Calculated properties

Q: What does WC give for rhombohedral Pb₂ScBiO₆ (R3̄) (remark: doubtful: it includes the strain energy of another functional's geometry)?
A: The heat of formation is -1.64 eV/atom.